Relaxed structures from a DFT study of a Si vacancy near the interface of pseudomorphic Si0.5Ge0.5 on Si(001)

They can include metastable forms and reference structures, such as a clean host or a free molecule. Learned potentials proposed many of the starting structures, and made any amorphous part.

A periodic cell (Ge60Si179, charge -1, net moment 1 μB), relaxed in r2SCAN:
239
Lattice="12.174 0 0 0 12.174 0 0 0 33.1968" pbc="T T T"
Ge 10.338 5.489 0.648
Ge 7.911 0.611 0.68
Si 11.593 1.837 0.663
Si 3.063 3.062 0.699
Si 6.678 4.288 0.656
Ge 1.843 6.693 0.693
Si 5.476 7.985 0.678
Ge 9.119 9.179 0.69
Ge 0.638 10.326 0.676
Si 4.278 11.592 0.712
Ge 6.078 6.127 2.045
Ge 0.031 0.035 2.094
Si 3.661 1.237 2.088
Ge 7.249 2.47 2.095
Ge 10.992 3.646 2.087
Si 2.417 4.838 2.096
Ge 9.783 7.331 2.119
Si 1.231 8.514 2.108
Si 4.897 9.781 2.088
Si 8.482 10.977 2.117
Si 1.869 0.634 3.496
Si 5.446 1.808 3.509
Ge 9.125 3.056 3.512
Si 0.626 4.274 3.506
Ge 4.23 5.492 3.491
Ge 7.9 6.741 3.522
Si 11.637 7.891 3.505
Ge 3.058 9.163 3.499
Si 6.684 10.376 3.506
Ge 10.323 11.569 3.496
Si 6.078 0.011 4.895
Ge 1.22 2.44 4.932
Ge 4.858 3.632 4.938
Si 0.021 6.076 4.881
Si 3.644 7.318 4.896
Si 7.284 8.573 4.894
Ge 10.991 9.711 4.898
Si 2.466 11.02 4.893
Ge 9.722 1.222 4.982
Ge 8.493 4.882 4.961
Si 7.848 0.624 6.324
Ge 10.391 5.485 6.344
Ge 1.841 6.668 6.309
Ge 5.47 7.911 6.289
Ge 9.121 9.097 6.32
Ge 0.644 10.428 6.326
Si 4.263 11.605 6.275
Si 11.572 1.824 6.369
Si 3.031 3.063 6.36
Si 6.681 4.227 6.352
Ge 3.648 1.221 7.744
Si 7.256 2.419 7.718
Si 10.985 3.631 7.725
Si 2.455 4.855 7.747
Ge 1.198 8.53 7.734
Ge 4.845 9.783 7.701
Ge 8.543 10.993 7.723
Si 0.001 0.043 7.782
Ge 6.075 6.057 7.755
Si 9.714 7.284 7.758
Si 5.476 1.865 9.149
Ge 9.122 3.017 9.082
Si 7.915 6.694 9.127
Si 10.375 11.549 9.143
Si 1.811 0.62 9.165
Ge 0.622 4.24 9.161
Si 4.237 5.444 9.155
Ge 11.522 7.904 9.183
Ge 3.028 9.153 9.182
Ge 6.693 10.369 9.152
Si 4.823 3.639 10.543
Ge 8.506 4.869 10.524
Si 2.391 10.995 10.545
Ge 6.096 0.06 10.581
Ge 9.728 1.181 10.556
Si 1.255 2.414 10.579
Si 0.026 6.075 10.569
Ge 3.649 7.261 10.588
Ge 7.302 8.495 10.571
Si 10.906 9.752 10.56
Si 7.925 0.613 12.015
Ge 11.594 1.799 11.98
Si 3.041 3.043 11.971
Ge 6.657 4.216 11.963
Ge 10.363 5.484 11.956
Si 1.811 6.631 11.98
Si 5.479 7.878 11.978
Si 9.115 9.176 11.967
Ge 0.575 10.356 11.95
Ge 4.204 11.598 11.962
Si 3.633 1.25 13.368
Si 7.32 2.415 13.386
Ge 10.947 3.645 13.424
Si 2.42 4.839 13.381
Ge 6.044 6.07 13.424
Ge 9.678 7.331 13.378
Ge 1.2 8.472 13.36
Ge 4.869 9.718 13.353
Si 8.545 10.971 13.367
Si 12.145 12.145 13.402
Ge 1.813 0.605 14.764
Ge 5.47 1.819 14.789
Si 9.086 3.049 14.793
Si 0.624 4.258 14.784
Si 4.201 5.44 14.813
Si 7.894 6.651 14.807
Ge 11.524 7.925 14.829
Ge 3.045 9.067 14.812
Ge 6.719 10.366 14.782
Si 10.341 11.543 14.772
Ge 9.704 1.201 16.177
Ge 1.205 2.45 16.223
Si 4.853 3.654 16.196
Si 8.497 4.846 16.188
Ge 12.158 6.041 16.229
Si 3.634 7.238 16.219
Ge 7.296 8.48 16.208
Si 10.923 9.769 16.209
Ge 2.422 10.938 16.227
Si 6.067 12.163 16.21
Si 7.87 0.579 17.587
Si 11.53 1.809 17.601
Si 3.072 3.036 17.6
Si 6.677 4.247 17.566
Si 10.292 5.42 17.605
Si 1.824 6.681 17.612
Si 5.438 7.877 17.59
Si 9.133 9.122 17.594
Si 0.556 10.338 17.601
Si 4.274 11.552 17.599
Si 7.276 2.411 18.944
Si 6.072 6.062 18.948
Si 9.721 7.279 18.945
Si 3.654 1.198 18.962
Si 10.901 3.597 18.989
Si 2.436 4.851 18.962
Si 1.187 8.511 18.958
Si 4.853 9.714 18.953
Si 8.488 10.934 18.957
Si 12.133 12.163 18.966
Si 1.804 0.593 20.301
Si 5.476 1.797 20.337
Si 0.59 4.231 20.294
Si 4.255 5.473 20.33
Si 7.894 6.676 20.313
Si 11.533 7.891 20.322
Si 3.02 9.123 20.313
Si 6.675 10.315 20.33
Si 10.302 11.543 20.334
Si 9.075 2.955 20.37
Si 1.18 2.409 21.663
Si 4.854 3.635 21.675
Si 8.501 4.836 21.665
Si 0.004 6.06 21.651
Si 3.666 7.318 21.69
Si 7.287 8.493 21.696
Si 10.904 9.719 21.692
Si 2.407 10.948 21.67
Si 6.062 12.132 21.714
Si 9.637 1.102 21.787
Si 11.525 1.781 23.028
Si 3.011 3.034 23.017
Si 6.684 4.233 23.035
Si 10.361 5.423 22.995
Si 1.823 6.694 23.013
Si 0.575 10.333 23.013
Si 4.223 11.533 23.05
Si 5.464 7.983 23.092
Si 9.091 9.097 23.09
Si 7.818 0.394 23.239
Si 9.777 7.241 24.345
Si 3.62 1.217 24.372
Si 7.266 2.385 24.401
Si 10.948 3.62 24.378
Si 2.433 4.872 24.371
Si 6.097 6.097 24.37
Si 1.223 8.526 24.366
Si 12.118 12.136 24.387
Si 4.984 9.856 24.506
Si 8.314 10.624 24.755
Si 1.787 0.604 25.727
Si 9.112 3.028 25.728
Si 0.604 4.263 25.724
Si 4.264 5.499 25.721
Si 7.943 6.72 25.705
Si 11.575 7.914 25.724
Si 3.066 9.177 25.686
Si 5.437 1.808 25.762
Si 10.288 11.509 25.761
Si 7.482 8.806 26.729
Si 6.077 12.026 26.889
Si 3.686 7.363 27.041
Si 9.715 1.2 27.093
Si 1.208 2.442 27.083
Si 4.86 3.671 27.077
Si 8.531 4.882 27.073
Si 0.026 6.101 27.081
Si 11.016 9.743 27.114
Si 2.45 10.973 27.079
Si 5.604 8.089 28.214
Si 7.825 0.584 28.351
Si 11.554 1.833 28.435
Si 3.04 3.067 28.436
Si 6.698 4.285 28.423
Si 10.362 5.491 28.431
Si 1.867 6.732 28.424
Si 9.14 9.16 28.387
Si 4.301 11.616 28.377
Si 0.653 10.37 28.452
Si 6.124 6.206 29.667
Si 4.899 9.775 29.713
Si 0.017 0.02 29.799
Si 3.659 1.234 29.772
Si 7.293 2.425 29.758
Si 10.964 3.664 29.794
Si 2.452 4.906 29.785
Si 9.731 7.329 29.764
Si 1.245 8.544 29.797
Si 8.516 10.988 29.753
Si 5.471 1.852 31.142
Si 9.121 3.045 31.128
Si 0.629 4.279 31.144
Si 4.306 5.552 31.091
Si 7.903 6.727 31.12
Si 11.565 7.941 31.122
Si 3.093 9.153 31.119
Si 6.694 10.371 31.117
Si 10.345 11.591 31.125
Si 1.849 0.628 31.156
Si 6.064 0.01 32.49
Si 9.768 1.239 32.501
Si 1.246 2.457 32.519
Si 4.868 3.7 32.484
Si 8.48 4.874 32.469
Si 0.005 6.114 32.47
Si 3.689 7.343 32.496
Si 7.284 8.548 32.488
Si 10.956 9.767 32.477
Si 2.493 10.973 32.501

A periodic cell (Ge60Si179, charge +1, net moment 1 μB), relaxed in r2SCAN:
239
Lattice="12.174 0 0 0 12.174 0 0 0 33.1968" pbc="T T T"
Ge 7.909 0.584 0.7
Si 11.597 1.804 0.672
Si 3.046 3.009 0.735
Si 6.673 4.25 0.677
Ge 10.341 5.451 0.665
Ge 1.834 6.662 0.723
Si 5.463 7.953 0.697
Ge 9.115 9.15 0.709
Ge 0.626 10.303 0.705
Si 4.268 11.561 0.735
Ge 0.023 0.012 2.117
Si 3.652 1.198 2.12
Ge 7.25 2.441 2.117
Ge 10.999 3.615 2.1
Si 2.414 4.807 2.116
Ge 6.072 6.097 2.059
Ge 9.779 7.3 2.13
Si 1.225 8.489 2.128
Si 4.889 9.752 2.105
Si 8.479 10.95 2.134
Si 1.86 0.607 3.52
Si 5.443 1.784 3.525
Ge 9.128 3.033 3.524
Si 0.625 4.25 3.523
Ge 4.228 5.466 3.506
Ge 7.895 6.719 3.531
Si 11.63 7.869 3.518
Ge 3.052 9.142 3.515
Si 6.679 10.354 3.517
Ge 10.316 11.549 3.513
Ge 1.219 2.422 4.947
Ge 4.859 3.612 4.949
Si 0.019 6.059 4.892
Si 3.643 7.298 4.906
Si 7.281 8.555 4.901
Ge 10.986 9.692 4.908
Si 2.461 10.997 4.911
Si 6.076 12.165 4.907
Ge 9.721 1.205 4.996
Ge 8.495 4.864 4.967
Si 7.845 0.613 6.333
Ge 1.839 6.656 6.316
Ge 5.468 7.899 6.294
Ge 9.116 9.086 6.326
Ge 0.638 10.412 6.336
Si 4.261 11.592 6.284
Si 11.571 1.812 6.378
Si 3.032 3.051 6.369
Si 6.683 4.216 6.357
Ge 10.389 5.474 6.351
Ge 3.651 1.212 7.749
Si 7.257 2.412 7.722
Si 10.985 3.624 7.729
Ge 1.197 8.52 7.74
Ge 4.846 9.774 7.704
Ge 8.543 10.985 7.727
Si 0.001 0.035 7.786
Si 2.457 4.847 7.751
Ge 6.077 6.049 7.756
Si 9.714 7.277 7.761
Si 5.478 1.864 9.15
Ge 9.122 3.017 9.083
Si 7.915 6.694 9.127
Si 10.374 11.549 9.143
Si 1.813 0.619 9.163
Ge 0.622 4.239 9.16
Si 4.239 5.443 9.153
Ge 11.52 7.904 9.183
Ge 3.028 9.152 9.181
Ge 6.693 10.368 9.153
Si 4.827 3.641 10.54
Ge 8.507 4.872 10.521
Si 2.396 10.999 10.54
Ge 6.101 0.063 10.579
Ge 9.73 1.184 10.553
Si 1.258 2.418 10.574
Si 0.027 6.078 10.564
Ge 3.653 7.264 10.582
Ge 7.306 8.498 10.567
Si 10.909 9.755 10.556
Ge 10.364 5.495 11.947
Ge 0.579 10.37 11.939
Si 7.928 0.624 12.01
Ge 11.596 1.81 11.972
Si 3.044 3.052 11.962
Ge 6.659 4.226 11.959
Si 1.813 6.641 11.968
Si 5.482 7.887 11.969
Si 9.117 9.187 11.96
Ge 4.207 11.607 11.955
Ge 1.208 8.488 13.341
Ge 4.877 9.731 13.341
Si 3.639 1.263 13.358
Si 7.325 2.429 13.38
Ge 10.95 3.659 13.411
Si 2.425 4.853 13.367
Ge 6.047 6.083 13.414
Ge 9.683 7.345 13.364
Si 8.551 10.985 13.359
Si 12.152 12.16 13.39
Ge 1.819 0.626 14.75
Ge 5.472 1.841 14.778
Si 9.092 3.071 14.782
Si 0.627 4.28 14.765
Si 4.201 5.462 14.799
Si 7.898 6.673 14.789
Ge 11.532 7.953 14.804
Ge 3.051 9.084 14.793
Ge 6.723 10.387 14.769
Si 10.349 11.565 14.759
Si 6.074 0.012 16.195
Ge 9.717 1.225 16.162
Ge 1.21 2.478 16.202
Si 4.854 3.681 16.18
Si 8.505 4.875 16.168
Ge 12.172 6.076 16.199
Si 3.637 7.262 16.204
Ge 7.303 8.503 16.191
Si 10.934 9.793 16.19
Ge 2.431 10.957 16.203
Si 6.681 4.282 17.539
Si 7.88 0.611 17.565
Si 11.543 1.84 17.584
Si 3.067 3.075 17.582
Si 10.309 5.465 17.566
Si 1.828 6.711 17.597
Si 5.444 7.905 17.567
Si 9.143 9.151 17.57
Si 0.57 10.363 17.578
Si 4.275 11.581 17.576
Si 12.155 0.013 18.941
Si 3.648 1.234 18.927
Si 7.285 2.454 18.909
Si 10.928 3.656 18.942
Si 6.078 6.095 18.927
Si 9.736 7.314 18.92
Si 1.188 8.543 18.946
Si 4.856 9.743 18.924
Si 8.502 10.965 18.927
Si 2.436 4.892 18.955
Si 1.818 0.625 20.291
Si 5.466 1.854 20.281
Si 9.097 3.046 20.298
Si 0.592 4.274 20.289
Si 4.268 5.507 20.316
Si 7.909 6.708 20.279
Si 11.536 7.923 20.315
Si 3.031 9.152 20.296
Si 6.681 10.352 20.289
Si 10.32 11.575 20.301
Si 6.065 0.02 21.627
Si 1.195 2.445 21.647
Si 8.512 4.888 21.646
Si 7.298 8.53 21.646
Si 9.71 1.215 21.665
Si 4.859 3.668 21.656
Si 12.169 6.099 21.658
Si 3.656 7.349 21.677
Si 10.912 9.761 21.683
Si 2.417 10.968 21.657
Si 7.859 0.61 23.03
Si 11.537 1.832 23.012
Si 3.021 3.061 23.001
Si 6.687 4.288 23.005
Si 10.341 5.49 23.01
Si 1.831 6.711 23.016
Si 0.59 10.357 23.019
Si 4.263 11.589 23.017
Si 5.508 7.964 23.057
Si 9.061 9.151 23.073
Si 3.611 1.234 24.355
Si 7.285 2.462 24.36
Si 10.943 3.662 24.372
Si 2.428 4.88 24.369
Si 6.092 6.105 24.378
Si 9.746 7.314 24.38
Si 1.248 8.543 24.367
Si 4.951 9.828 24.402
Si 8.37 10.973 24.438
Si 12.113 12.17 24.368
Si 1.789 0.602 25.723
Si 5.463 1.809 25.7
Si 9.12 3.037 25.727
Si 0.603 4.265 25.727
Si 4.264 5.471 25.723
Si 7.922 6.698 25.74
Si 11.587 7.923 25.734
Si 3.11 9.154 25.734
Si 10.265 11.542 25.748
Si 6.118 12.106 26.943
Si 9.737 1.219 27.092
Si 1.21 2.436 27.081
Si 4.87 3.641 27.086
Si 8.524 4.86 27.092
Si 0.001 6.088 27.09
Si 3.661 7.3 27.082
Si 7.31 8.519 27.076
Si 10.945 9.732 27.093
Si 2.427 10.956 27.076
Si 7.896 0.551 28.389
Si 11.57 1.821 28.448
Si 3.046 3.03 28.435
Si 6.697 4.24 28.44
Si 10.349 5.471 28.448
Si 1.832 6.694 28.443
Si 5.491 7.899 28.426
Si 9.119 9.117 28.445
Si 0.608 10.345 28.441
Si 4.306 11.522 28.372
Si 3.682 1.193 29.762
Si 7.283 2.392 29.778
Si 10.96 3.642 29.806
Si 2.443 4.863 29.8
Si 6.084 6.069 29.799
Si 9.73 7.29 29.807
Si 1.218 8.522 29.801
Si 4.877 9.72 29.779
Si 8.516 10.945 29.799
Si 0.012 12.168 29.803
Si 9.126 3.005 31.14
Si 1.858 0.582 31.15
Si 5.469 1.804 31.161
Si 0.624 4.242 31.159
Si 4.263 5.465 31.172
Si 7.899 6.681 31.162
Si 11.563 7.905 31.153
Si 3.053 9.124 31.154
Si 6.686 10.334 31.154
Si 10.355 11.561 31.15
Si 9.766 1.207 32.521
Si 1.251 2.417 32.522
Si 4.848 3.631 32.536
Si 8.479 4.829 32.496
Si 0.009 6.077 32.492
Si 3.67 7.307 32.522
Si 7.277 8.509 32.518
Si 10.954 9.734 32.501
Si 2.476 10.945 32.53
Si 6.058 12.148 32.52

A periodic cell (Ge60Si179, charge +1, net moment 1 μB), relaxed in r2SCAN:
239
Lattice="12.174 0 0 0 12.174 0 0 0 33.1968" pbc="T T T"
Ge 7.915 0.582 0.694
Si 11.598 1.802 0.673
Si 3.05 3.009 0.728
Si 6.68 4.25 0.673
Ge 10.349 5.455 0.667
Ge 1.836 6.654 0.711
Si 5.468 7.95 0.689
Ge 9.121 9.148 0.703
Ge 0.632 10.298 0.7
Si 4.272 11.559 0.726
Ge 0.029 0.008 2.112
Si 3.657 1.196 2.112
Ge 7.255 2.44 2.11
Ge 11.002 3.614 2.098
Si 2.418 4.804 2.11
Ge 6.078 6.096 2.053
Ge 9.788 7.302 2.129
Si 1.23 8.483 2.121
Si 4.895 9.75 2.097
Si 8.484 10.948 2.128
Si 1.866 0.604 3.514
Si 5.448 1.782 3.518
Ge 9.132 3.032 3.52
Si 0.629 4.248 3.519
Ge 4.232 5.465 3.499
Ge 7.901 6.718 3.526
Si 11.637 7.87 3.516
Ge 3.058 9.137 3.507
Si 6.684 10.352 3.511
Ge 10.322 11.547 3.508
Ge 1.225 2.419 4.941
Ge 4.864 3.61 4.941
Si 0.025 6.057 4.888
Si 3.648 7.296 4.9
Si 7.287 8.553 4.896
Ge 10.994 9.692 4.905
Si 2.467 10.994 4.903
Si 6.082 12.163 4.9
Ge 9.726 1.203 4.99
Ge 8.499 4.863 4.962
Si 7.851 0.61 6.327
Ge 10.394 5.472 6.345
Ge 1.845 6.655 6.31
Ge 5.474 7.897 6.288
Ge 9.122 9.084 6.321
Ge 0.646 10.413 6.331
Si 4.267 11.59 6.276
Si 11.577 1.81 6.372
Si 3.037 3.05 6.362
Si 6.687 4.213 6.351
Ge 3.658 1.211 7.741
Si 7.263 2.409 7.716
Si 10.99 3.622 7.724
Si 2.462 4.845 7.744
Ge 6.082 6.046 7.75
Ge 1.204 8.52 7.734
Ge 4.852 9.772 7.698
Ge 8.55 10.983 7.722
Si 0.009 0.034 7.781
Si 9.72 7.274 7.755
Si 5.483 1.862 9.144
Ge 9.128 3.014 9.078
Si 4.245 5.44 9.147
Si 7.92 6.691 9.12
Ge 6.699 10.365 9.146
Si 10.381 11.547 9.138
Si 1.821 0.619 9.158
Ge 0.628 4.237 9.154
Ge 11.527 7.901 9.176
Ge 3.035 9.151 9.176
Ge 9.738 1.182 10.548
Si 4.832 3.639 10.535
Ge 8.511 4.869 10.515
Si 10.916 9.752 10.549
Si 2.406 11 10.534
Ge 6.108 0.061 10.572
Si 1.265 2.417 10.569
Si 0.034 6.076 10.558
Ge 3.658 7.261 10.576
Ge 7.312 8.496 10.561
Ge 10.369 5.492 11.939
Ge 0.587 10.368 11.931
Si 7.934 0.622 12.004
Ge 11.604 1.808 11.967
Si 3.05 3.05 11.959
Ge 6.663 4.224 11.954
Si 1.821 6.637 11.964
Si 5.487 7.884 11.963
Si 9.123 9.185 11.952
Ge 4.216 11.608 11.952
Ge 1.217 8.487 13.333
Ge 4.884 9.728 13.335
Si 3.648 1.264 13.357
Si 7.331 2.428 13.373
Ge 10.956 3.658 13.403
Si 2.431 4.849 13.366
Ge 6.05 6.083 13.411
Ge 9.689 7.342 13.355
Si 8.557 10.983 13.351
Si 12.159 12.154 13.383
Ge 1.826 0.617 14.746
Ge 5.481 1.845 14.778
Si 9.099 3.07 14.773
Si 0.632 4.274 14.76
Si 4.207 5.461 14.801
Si 7.904 6.671 14.782
Ge 11.541 7.95 14.793
Ge 3.06 9.079 14.791
Ge 6.729 10.385 14.761
Si 10.355 11.561 14.751
Ge 9.722 1.224 16.149
Si 6.078 0.011 16.185
Ge 1.213 2.464 16.194
Si 4.866 3.688 16.186
Si 8.513 4.874 16.161
Ge 0.008 6.076 16.186
Si 3.64 7.262 16.21
Ge 7.312 8.502 16.182
Si 10.938 9.787 16.179
Ge 2.441 10.948 16.203
Si 7.882 0.617 17.549
Si 6.7 4.294 17.549
Si 11.542 1.83 17.579
Si 3.071 3.063 17.569
Si 10.323 5.463 17.55
Si 1.824 6.708 17.603
Si 5.459 7.903 17.57
Si 9.149 9.149 17.564
Si 0.57 10.353 17.574
Si 4.289 11.575 17.578
Si 3.651 1.226 18.921
Si 7.292 2.453 18.903
Si 10.944 3.66 18.925
Si 2.446 4.877 18.937
Si 6.101 6.115 18.948
Si 9.747 7.307 18.907
Si 4.864 9.731 18.928
Si 8.502 10.973 18.904
Si 12.156 12.172 18.936
Si 1.18 8.545 18.956
Si 1.813 0.612 20.28
Si 5.471 1.843 20.275
Si 9.115 3.061 20.272
Si 0.608 4.266 20.278
Si 4.279 5.486 20.295
Si 7.954 6.745 20.322
Si 11.507 7.92 20.342
Si 3.033 9.139 20.291
Si 6.708 10.353 20.295
Si 10.3 11.567 20.3
Si 6.057 0.008 21.624
Si 9.719 1.24 21.632
Si 1.21 2.438 21.64
Si 4.874 3.656 21.648
Si 8.533 4.883 21.643
Si 3.693 7.322 21.639
Si 2.386 10.951 21.639
Si 0.017 6.088 21.651
Si 7.4 8.599 21.685
Si 10.816 9.749 21.697
Si 7.903 0.584 22.976
Si 11.558 1.817 22.993
Si 3.043 3.039 22.997
Si 6.71 4.253 22.997
Si 10.364 5.474 23.007
Si 1.858 6.698 23.003
Si 5.553 7.929 23.01
Si 0.535 10.32 23.012
Si 4.234 11.553 22.994
Si 8.554 10.885 24.223
Si 9.751 7.293 24.346
Si 3.65 1.21 24.352
Si 7.311 2.42 24.357
Si 10.966 3.64 24.36
Si 2.444 4.863 24.358
Si 6.104 6.077 24.361
Si 1.213 8.51 24.357
Si 4.868 9.732 24.351
Si 0 12.17 24.356
Si 6.745 10.296 25.649
Si 1.831 0.599 25.713
Si 5.486 1.805 25.704
Si 9.14 3.019 25.709
Si 0.617 4.253 25.716
Si 4.273 5.464 25.713
Si 7.936 6.68 25.705
Si 11.563 7.894 25.711
Si 3.045 9.117 25.711
Si 10.339 11.502 25.66
Si 9.731 1.175 27.046
Si 6.122 12.143 27.033
Si 1.225 2.424 27.072
Si 4.881 3.634 27.071
Si 8.532 4.846 27.074
Si 0.005 6.072 27.079
Si 3.655 7.29 27.069
Si 7.319 8.5 27.062
Si 10.958 9.718 27.069
Si 2.441 10.944 27.066
Si 7.919 0.579 28.423
Si 11.571 1.791 28.412
Si 3.055 3.027 28.43
Si 6.705 4.235 28.434
Si 10.354 5.456 28.435
Si 1.835 6.682 28.437
Si 5.486 7.892 28.421
Si 9.134 9.112 28.433
Si 0.617 10.335 28.425
Si 4.285 11.537 28.405
Si 3.671 1.194 29.776
Si 7.308 2.405 29.794
Si 10.961 3.62 29.784
Si 2.448 4.855 29.793
Si 6.088 6.065 29.787
Si 9.736 7.283 29.794
Si 1.223 8.514 29.79
Si 4.878 9.717 29.778
Si 8.527 10.939 29.797
Si 0.018 12.158 29.79
Si 9.138 3.014 31.15
Si 0.625 4.228 31.143
Si 11.567 7.9 31.141
Si 3.056 9.118 31.148
Si 6.692 10.331 31.148
Si 10.363 11.555 31.145
Si 1.852 0.585 31.154
Si 5.476 1.807 31.159
Si 4.269 5.463 31.164
Si 7.905 6.678 31.154
Si 9.773 1.202 32.516
Si 1.247 2.414 32.522
Si 4.855 3.63 32.531
Si 8.492 4.836 32.499
Si 0.009 6.068 32.478
Si 3.674 7.303 32.516
Si 7.284 8.506 32.511
Si 10.962 9.728 32.496
Si 2.479 10.942 32.523
Si 6.064 12.147 32.513
